the reaction Al(C2H5)2(EtCp)* → Al(C2H5)(EtCp)* + C2H5* on Al/Ir-terminated IrAl(110); harmonic transition-state theory on rev-vdW-DF2 (remark: this method missed its lab check on barriers; an adsorbate's ring lies on the surface, and has nearly left its metal); log10 of the forward rate constant in s⁻¹ at 200 °C 8.4; log10 of the forward rate constant in s⁻¹ at 300 °C 9.3; log10 of the forward rate constant in s⁻¹ at 400 °C 10.0; log10 of the reverse rate coefficient in s⁻¹ per surface site at 300 °C, for unit coverages of the reacting species 6.3
elementary step N2H4* → 2 NH2* on an Ir(111) slab with 1.9 EtCp/nm² precoverage, 1.61 nm² cell; harmonic transition-state theory on rev-vdW-DF2 (remark: this method missed its lab check on clean surfaces' barriers); log10 of the forward rate constant in s⁻¹ at 200 °C 8.7; log10 of the forward rate constant in s⁻¹ at 300 °C 9.2; log10 of the forward rate constant in s⁻¹ at 400 °C 9.7; log10 of the reverse rate coefficient in s⁻¹ per surface site at 300 °C, for unit coverages of the reacting species 1.6